{"formula": "LiNdTi2O6", "sg": "Pmc21", "xc": "r2SCAN", "calculated density [g cm⁻³]": 5.07, "energy relative to competing phases [meV/atom]": 13}